Calculated properties

- LaSe/6H-SiC(000-1): r2SCAN energy per unit interface area 2.16 J m⁻²
- CdMgS (Cd fraction 0.875)–Zn0.625Mg0.375S0.5Te0.5 heterointerface, coherently strained to (001)-oriented InP: HSE06 + spin-orbit coupling CBM of the second layer relative to the first layer 0.983 eV, VBM of the first layer relative to the second layer -0.898 eV, calculated band gap Eg of the first layer 2.309 eV, calculated band gap Eg of the second layer 2.395 eV
- F-43m GaAs(110) on Pbca PdSe2(001): r²SCAN+rVV10 work of separation per unit area 0.37 J m⁻², d_min (film–substrate) 2.88 Å, interfacial dipole 0.21 eV
- Nb3La on a-ZrO2: r²SCAN with HSE06 band edges (remark: a learned potential made the glass; doubtful) EF − Ev at the interface 4.331 eV
- BaAu2P4(001) (Fddd)/BaTiO3(11-20) (R3m): r²SCAN+rVV10 d_min (film–substrate) 1.67 Å
- film of a-Lu0.9Al0.1O1.5 on GaP: dielectric-dependent PBE0 (remark: a learned potential made the glass; this method failed its lab check) calculated insulator bandgap Eg 5.723 eV
- NiSi/Si(110), with Ca segregated at the interface: r²SCAN with HSE06 band edges (remark: this method failed its lab check) Ec − EF at the interface 0.36 eV, EF − Ev at the interface 0.75 eV
- TiAlN2(001) (P4/mmm) [rock salt (100)]/Bi2Se3(0001) (R-3m): r²SCAN+rVV10 (remark: this method failed a lab check: work of separation) work of separation per unit area 1.01 J m⁻²
- P63/mmc AlTi4N3(0001) on Pnma LaInO3(110): r²SCAN+rVV10 with HSE06 band edges (remark: this method failed a lab check: a barrier's change between two metals on one substrate) Ec − EF at the interface 1.28 eV, EF − Ev at the interface 3.07 eV
- IrGe/CdSe(0001): r2SCAN energy per unit interface area 1.00 J m⁻²
- HfPd3/O-terminated diamond(001): r²SCAN with HSE06 band edges (remark: this method failed its lab check) Ec − EF at the interface 3.15 eV, EF − Ev at the interface 2.14 eV
- Ca(111)/rock salt-structured TiN(110) interface: r²SCAN+rVV10 interface separation energy 2.69 J m⁻², interfacial work of adhesion (bounded above by 2γ of the metal) 1.12 J m⁻², contact angle 0 °, interfacial separation 1.83 Å